Relaxed structures from a DFT study of SiH2Cl adsorbed on Si-terminated NbSi2(10-12) precovered with 6.5 Br per nm²

They can include metastable forms and reference structures, such as a clean host or a free molecule. Learned potentials proposed many of the starting structures, and made any amorphous part.

A slab (Br10ClH2Nb27Si61), relaxed in rev-vdW-DF2 with the first 45 atoms held:
101
Lattice="14.3393 0 0 -4.658 10.7008 0 0 0 25" pbc="T T F"
Si 10.837 1.617 6
Si 6.56 2.243 6.037
Si -0.275 5.184 6
Si 9.787 5.81 6.037
Si 2.952 8.751 6
Si -1.325 9.377 6.037
Si 13.782 0.504 6.487
Si 2.67 4.071 6.487
Si 5.897 7.638 6.487
Nb 8.364 0.541 6.881
Si 4.105 1.081 6.863
Nb 11.592 4.108 6.881
Si 7.332 4.648 6.863
Nb 0.479 7.674 6.881
Si 10.559 8.215 6.863
Nb 0.284 2.986 7.313
Nb 3.511 6.553 7.313
Nb 6.738 10.12 7.313
Nb 1.702 0.082 7.744
Nb 4.929 3.648 7.744
Nb 8.156 7.215 7.744
Si 9.119 3.031 7.763
Si -1.993 6.598 7.763
Si 1.234 10.165 7.763
Si 12.238 1.901 8.138
Si 1.126 5.468 8.138
Si 4.353 9.035 8.138
Si 6.803 2.023 8.588
Si 2.526 2.649 8.626
Si 10.03 5.59 8.588
Si 5.753 6.216 8.626
Si -1.082 9.157 8.588
Si 8.981 9.783 8.626
Si 9.748 0.911 9.076
Si -1.364 4.478 9.076
Si 1.863 8.045 9.076
Nb 4.331 0.947 9.47
Si 0.071 1.487 9.451
Nb 7.558 4.514 9.47
Si 3.298 5.054 9.451
Nb 10.785 8.081 9.47
Si 6.525 8.621 9.451
Nb 10.589 3.393 9.901
Nb -0.523 6.96 9.901
Nb 2.704 10.526 9.901
Nb 11.995 0.5 10.281
Si 5.062 3.423 10.317
Nb 0.899 4.073 10.342
Si 8.317 7.014 10.332
Nb 4.123 7.627 10.296
Si -2.802 10.579 10.335
Si 8.206 2.291 10.686
Si 11.396 5.862 10.696
Si 0.336 9.41 10.723
Si 1.75 6.674 11.127
Si 9.165 9.57 11.15
Si 4.965 10.181 11.129
Si 12.845 3.05 11.203
Si 5.951 5.981 11.191
Si 2.666 2.435 11.327
Si 5.7 1.307 11.745
Si 8.957 4.864 11.726
Si -2.122 8.429 11.745
Nb 0.238 1.336 12.007
Nb 3.583 4.983 11.96
Si -0.826 5.406 12.035
Si 10.4 1.832 12.148
Nb 6.788 8.527 12.142
Si 2.581 8.998 12.151
Nb 3.342 0.157 12.437
Nb 6.556 3.766 12.383
Nb 9.795 7.367 12.461
Nb 7.96 0.801 12.808
Nb 11.175 4.358 12.826
Si 12.171 0.291 12.874
Si 4.446 7.508 12.889
Nb 0.171 7.845 12.868
Si 1.282 4.919 12.987
Si 7.429 6.237 13.094
Si -3.659 9.847 13.128
Si 4.215 2.733 13.245
Si 8.845 3.11 13.489
Si -2.269 6.654 13.547
Si 0.965 10.23 13.509
Si 5.17 9.966 13.756
Si 12.516 2.412 13.919
Si 2.415 6.845 13.959
Br 0.711 2.835 14.31
H 9.656 7.478 14.324
Si 8.346 8.546 14.392
Br 6.401 5.069 14.838
H 8.905 9.865 14.881
Br -2.323 10.423 15.033
Br 6.774 0.464 15.299
Br 9.867 4.186 15.29
Br -0.922 7.265 15.353
Br 3.953 2.82 15.532
Br 5.264 9.612 16.003
Br 12.386 1.717 16.115
Br 2.751 6.517 16.172
Cl 8.027 7.676 16.293

A slab (Br10ClH2Nb27Si61), relaxed in rev-vdW-DF2 with the first 45 atoms held:
101
Lattice="14.3393 0 0 -4.658 10.7008 0 0 0 25" pbc="T T F"
Si 10.837 1.617 6
Si 6.56 2.243 6.037
Si -0.275 5.184 6
Si 9.787 5.81 6.037
Si 2.952 8.751 6
Si -1.325 9.377 6.037
Si 13.782 0.504 6.487
Si 2.67 4.071 6.487
Si 5.897 7.638 6.487
Nb 8.364 0.541 6.881
Si 4.105 1.081 6.863
Nb 11.592 4.108 6.881
Si 7.332 4.648 6.863
Nb 0.479 7.674 6.881
Si 10.559 8.215 6.863
Nb 0.284 2.986 7.313
Nb 3.511 6.553 7.313
Nb 6.738 10.12 7.313
Nb 1.702 0.082 7.744
Nb 4.929 3.648 7.744
Nb 8.156 7.215 7.744
Si 9.119 3.031 7.763
Si -1.993 6.598 7.763
Si 1.234 10.165 7.763
Si 12.238 1.901 8.138
Si 1.126 5.468 8.138
Si 4.353 9.035 8.138
Si 6.803 2.023 8.588
Si 2.526 2.649 8.626
Si 10.03 5.59 8.588
Si 5.753 6.216 8.626
Si -1.082 9.157 8.588
Si 8.981 9.783 8.626
Si 9.748 0.911 9.076
Si -1.364 4.478 9.076
Si 1.863 8.045 9.076
Nb 4.331 0.947 9.47
Si 0.071 1.487 9.451
Nb 7.558 4.514 9.47
Si 3.298 5.054 9.451
Nb 10.785 8.081 9.47
Si 6.525 8.621 9.451
Nb 10.589 3.393 9.901
Nb -0.523 6.96 9.901
Nb 2.704 10.526 9.901
Nb 11.995 0.486 10.266
Si 5.074 3.429 10.32
Nb 0.901 4.072 10.34
Si 8.326 7.005 10.319
Nb 4.126 7.631 10.297
Si -2.801 10.59 10.346
Si 8.206 2.298 10.69
Si 11.399 5.868 10.681
Si 0.339 9.41 10.721
Si 1.752 6.679 11.124
Si 12.852 3.061 11.191
Si 5.961 5.992 11.195
Si 9.163 9.551 11.229
Si 4.953 10.203 11.151
Si 2.671 2.437 11.341
Si 8.942 4.896 11.737
Si 5.704 1.327 11.769
Si -2.164 8.461 11.792
Nb 0.227 1.346 12.037
Nb 3.587 4.994 11.953
Si -0.809 5.403 12.019
Nb 6.729 8.523 11.984
Si 2.589 9.003 12.14
Si 10.421 1.829 12.155
Nb 6.569 3.797 12.395
Nb 9.804 7.339 12.43
Nb 3.355 0.167 12.459
Nb 7.975 0.816 12.817
Nb 11.173 4.368 12.82
Si 12.187 0.198 12.863
Si 4.434 7.524 12.894
Nb 0.17 7.855 12.86
Si 1.283 4.852 12.969
Si 7.44 6.34 13.105
Si -3.691 9.909 13.223
Si 4.237 2.784 13.259
Si 8.854 3.119 13.488
Si -2.221 6.644 13.509
Si 0.996 10.225 13.497
Si 5.245 9.932 13.736
Si 12.53 2.389 13.814
Si 2.386 6.784 13.936
Br 0.74 2.868 14.343
Br 6.476 5.161 14.87
Br 9.563 8.546 14.891
Br -2.041 10.661 15.062
Br 6.776 0.477 15.322
Br 9.916 4.156 15.302
Br -0.952 7.323 15.34
Br 4.057 2.93 15.546
Br 12.382 1.54 15.983
Br 2.613 6.307 16.148
Si 5.164 9.541 16.076
H 3.913 8.783 16.343
H 9.797 0.128 16.825
Cl 6.7 8.373 16.863

A slab (Br10ClH2Nb27Si61), relaxed in rev-vdW-DF2 with the first 45 atoms held:
101
Lattice="14.3393 0 0 -4.658 10.7008 0 0 0 25" pbc="T T F"
Si 10.837 1.617 6
Si 6.56 2.243 6.037
Si -0.275 5.184 6
Si 9.787 5.81 6.037
Si 2.952 8.751 6
Si -1.325 9.377 6.037
Si 13.782 0.504 6.487
Si 2.67 4.071 6.487
Si 5.897 7.638 6.487
Nb 8.364 0.541 6.881
Si 4.105 1.081 6.863
Nb 11.592 4.108 6.881
Si 7.332 4.648 6.863
Nb 0.479 7.674 6.881
Si 10.559 8.215 6.863
Nb 0.284 2.986 7.313
Nb 3.511 6.553 7.313
Nb 6.738 10.12 7.313
Nb 1.702 0.082 7.744
Nb 4.929 3.648 7.744
Nb 8.156 7.215 7.744
Si 9.119 3.031 7.763
Si -1.993 6.598 7.763
Si 1.234 10.165 7.763
Si 12.238 1.901 8.138
Si 1.126 5.468 8.138
Si 4.353 9.035 8.138
Si 6.803 2.023 8.588
Si 2.526 2.649 8.626
Si 10.03 5.59 8.588
Si 5.753 6.216 8.626
Si -1.082 9.157 8.588
Si 8.981 9.783 8.626
Si 9.748 0.911 9.076
Si -1.364 4.478 9.076
Si 1.863 8.045 9.076
Nb 4.331 0.947 9.47
Si 0.071 1.487 9.451
Nb 7.558 4.514 9.47
Si 3.298 5.054 9.451
Nb 10.785 8.081 9.47
Si 6.525 8.621 9.451
Nb 10.589 3.393 9.901
Nb -0.523 6.96 9.901
Nb 2.704 10.526 9.901
Nb 12.008 0.513 10.344
Si 5.087 3.429 10.325
Nb 0.903 4.055 10.301
Nb 4.116 7.625 10.272
Si -2.816 10.564 10.315
Si 8.323 7.023 10.35
Si 8.162 2.298 10.682
Si 11.451 5.842 10.712
Si 0.315 9.429 10.699
Si 12.87 3.103 11.122
Si 1.73 6.623 11.131
Si 5.925 5.989 11.218
Si 4.961 10.207 11.2
Si 2.738 2.436 11.254
Si 9.128 9.555 11.264
Si 5.698 1.326 11.745
Si 8.95 4.88 11.781
Si -2.178 8.445 11.763
Nb 0.369 1.414 11.964
Si 10.299 1.834 12.026
Nb 3.517 4.951 11.988
Nb 6.688 8.507 12.033
Si -0.633 5.421 12.118
Si 2.532 8.961 12.177
Nb 3.323 0.19 12.42
Nb 6.569 3.784 12.408
Nb 9.804 7.29 12.514
Nb 7.931 0.804 12.827
Nb 11.269 4.293 12.839
Nb 0.102 7.919 12.81
Si 1.228 3.942 12.905
Si 4.322 7.333 12.868
Si 12.406 1.349 13.006
Si 7.412 6.335 13.133
Si -3.697 9.797 13.171
Si 4.199 2.749 13.267
Si 8.878 3.081 13.506
Si -2.21 6.628 13.491
Si 0.929 10.254 13.505
Si 2.011 6.385 13.741
Si 4.64 9.524 13.826
Si -0.849 3.313 13.947
H 3.194 0.586 14.323
Br 7.277 10.018 14.332
Br 6.509 5.097 14.898
Si 1.805 0.174 14.978
H 1.153 1.48 15.207
Br 9.418 7.413 15.165
Br 6.675 0.568 15.294
Br 10.121 3.854 15.316
Br -1.044 7.461 15.298
Br 3.915 2.889 15.548
Br 2.227 6 15.973
Br 4.558 8.792 16.011
Br -0.625 3.187 16.204
Cl -2.278 10.213 16.862

A slab (Br10ClH2Nb27Si61), relaxed in rev-vdW-DF2 with the first 45 atoms held:
101
Lattice="14.3393 0 0 -4.658 10.7008 0 0 0 25" pbc="T T F"
Si 10.837 1.617 6
Si 6.56 2.243 6.037
Si -0.275 5.184 6
Si 9.787 5.81 6.037
Si 2.952 8.751 6
Si -1.325 9.377 6.037
Si 13.782 0.504 6.487
Si 2.67 4.071 6.487
Si 5.897 7.638 6.487
Nb 8.364 0.541 6.881
Si 4.105 1.081 6.863
Nb 11.592 4.108 6.881
Si 7.332 4.648 6.863
Nb 0.479 7.674 6.881
Si 10.559 8.215 6.863
Nb 0.284 2.986 7.313
Nb 3.511 6.553 7.313
Nb 6.738 10.12 7.313
Nb 1.702 0.082 7.744
Nb 4.929 3.648 7.744
Nb 8.156 7.215 7.744
Si 9.119 3.031 7.763
Si -1.993 6.598 7.763
Si 1.234 10.165 7.763
Si 12.238 1.901 8.138
Si 1.126 5.468 8.138
Si 4.353 9.035 8.138
Si 6.803 2.023 8.588
Si 2.526 2.649 8.626
Si 10.03 5.59 8.588
Si 5.753 6.216 8.626
Si -1.082 9.157 8.588
Si 8.981 9.783 8.626
Si 9.748 0.911 9.076
Si -1.364 4.478 9.076
Si 1.863 8.045 9.076
Nb 4.331 0.947 9.47
Si 0.071 1.487 9.451
Nb 7.558 4.514 9.47
Si 3.298 5.054 9.451
Nb 10.785 8.081 9.47
Si 6.525 8.621 9.451
Nb 10.589 3.393 9.901
Nb -0.523 6.96 9.901
Nb 2.704 10.526 9.901
Nb 12.007 0.498 10.297
Si 5.083 3.447 10.304
Nb 0.89 4.087 10.341
Si 8.312 7.016 10.33
Nb 4.122 7.629 10.306
Si -2.818 10.567 10.338
Si 8.225 2.285 10.686
Si 11.399 5.869 10.691
Si 0.328 9.399 10.704
Si 5.958 5.999 11.123
Si 1.758 6.661 11.114
Si 4.968 10.183 11.134
Si 2.617 2.393 11.212
Si 12.843 3.056 11.22
Si 9.198 9.589 11.243
Si 9.014 4.824 11.648
Si 5.766 1.264 11.708
Si -2.159 8.445 11.775
Nb 0.249 1.357 12.024
Si -0.843 5.415 12.032
Nb 3.618 4.999 12.07
Nb 6.761 8.501 12.108
Si 2.561 9.018 12.082
Si 10.398 1.841 12.172
Nb 3.387 0.17 12.374
Nb 6.538 3.779 12.394
Nb 9.779 7.365 12.438
Nb 7.992 0.798 12.826
Nb 11.162 4.369 12.839
Si 12.194 0.274 12.886
Si 4.389 7.63 12.914
Nb 0.143 7.86 12.858
Si 4.216 2.633 12.957
Si 1.261 4.938 12.988
Si 7.474 6.166 12.999
Si -3.597 9.903 13.287
Si 8.783 3.153 13.517
Si 1.018 10.191 13.495
Si -2.297 6.666 13.55
Si 5.267 10.025 13.776
Si 12.48 2.41 13.921
Si 2.358 6.934 13.944
Br 0.67 2.916 14.326
H 9.541 7.671 14.303
Br 5.13 4.899 14.433
Si 8.024 8.27 14.412
Br 3.611 1.522 14.906
Br 6.881 0.324 15.326
Br 9.851 4.215 15.292
Br -0.967 7.382 15.327
H 8.283 9.453 15.274
Br -3.462 9.932 15.607
Cl 7.523 6.809 15.897
Br 5.394 9.6 16.026
Br 12.364 1.771 16.129
Br 2.611 6.577 16.177

A slab (Br10ClH2Nb27Si61), relaxed in rev-vdW-DF2 with the first 45 atoms held:
101
Lattice="14.3393 0 0 -4.658 10.7008 0 0 0 25" pbc="T T F"
Si 10.837 1.617 6
Si 6.56 2.243 6.037
Si -0.275 5.184 6
Si 9.787 5.81 6.037
Si 2.952 8.751 6
Si -1.325 9.377 6.037
Si 13.782 0.504 6.487
Si 2.67 4.071 6.487
Si 5.897 7.638 6.487
Nb 8.364 0.541 6.881
Si 4.105 1.081 6.863
Nb 11.592 4.108 6.881
Si 7.332 4.648 6.863
Nb 0.479 7.674 6.881
Si 10.559 8.215 6.863
Nb 0.284 2.986 7.313
Nb 3.511 6.553 7.313
Nb 6.738 10.12 7.313
Nb 1.702 0.082 7.744
Nb 4.929 3.648 7.744
Nb 8.156 7.215 7.744
Si 9.119 3.031 7.763
Si -1.993 6.598 7.763
Si 1.234 10.165 7.763
Si 12.238 1.901 8.138
Si 1.126 5.468 8.138
Si 4.353 9.035 8.138
Si 6.803 2.023 8.588
Si 2.526 2.649 8.626
Si 10.03 5.59 8.588
Si 5.753 6.216 8.626
Si -1.082 9.157 8.588
Si 8.981 9.783 8.626
Si 9.748 0.911 9.076
Si -1.364 4.478 9.076
Si 1.863 8.045 9.076
Nb 4.331 0.947 9.47
Si 0.071 1.487 9.451
Nb 7.558 4.514 9.47
Si 3.298 5.054 9.451
Nb 10.785 8.081 9.47
Si 6.525 8.621 9.451
Nb 10.589 3.393 9.901
Nb -0.523 6.96 9.901
Nb 2.704 10.526 9.901
Nb 12.009 0.495 10.288
Si 5.071 3.425 10.306
Nb 0.895 4.082 10.338
Si 8.314 7.023 10.336
Nb 4.125 7.626 10.29
Si -2.809 10.578 10.35
Si 8.221 2.292 10.68
Si 11.395 5.871 10.694
Si 0.333 9.406 10.713
Si 1.748 6.684 11.121
Si 4.972 10.175 11.12
Si 2.665 2.424 11.248
Si 12.847 3.053 11.209
Si 5.946 5.973 11.188
Si 9.204 9.6 11.262
Si 5.738 1.308 11.727
Si 8.967 4.867 11.715
Si -2.145 8.462 11.789
Nb 0.258 1.362 12.027
Nb 3.563 4.992 11.956
Si -0.841 5.418 12.032
Si 10.412 1.837 12.14
Nb 6.754 8.498 12.115
Si 2.595 8.992 12.115
Nb 3.4 0.202 12.396
Nb 6.576 3.753 12.372
Nb 9.778 7.369 12.457
Nb 7.989 0.793 12.806
Nb 11.17 4.369 12.828
Si 12.177 0.284 12.883
Si 4.423 7.516 12.889
Nb 0.163 7.857 12.872
Si 1.26 4.921 12.973
Si 4.243 2.77 13.051
Si 7.415 6.211 13.094
Si -3.56 9.928 13.301
Si 8.848 3.109 13.486
Si 1.035 10.201 13.483
Si -2.281 6.671 13.554
Si 5.227 9.982 13.745
Si 12.494 2.411 13.92
Si 2.406 6.827 13.957
Br 0.674 2.926 14.331
H 9.6 7.788 14.282
Si 8.102 8.432 14.436
Br 6.312 4.987 14.826
Br 3.619 1.563 14.933
H 8.388 9.812 14.944
Br 6.887 0.359 15.314
Br 9.845 4.199 15.285
Br -0.929 7.337 15.341
Br -3.367 9.912 15.619
Br 5.365 9.578 15.991
Br 12.37 1.766 16.127
Br 2.764 6.347 16.148
Cl 7.988 7.429 16.294
